formula; space group; functional; result
Fe4O5 (iron oxide); Cmcm; r2SCAN+U; net moment per magnetic atom with spins free to turn 0.00 μB
CdFe2Te4 (cadmium iron telluride); I-4; HSE06 hybrid DFT; calculated band gap 1.20 eV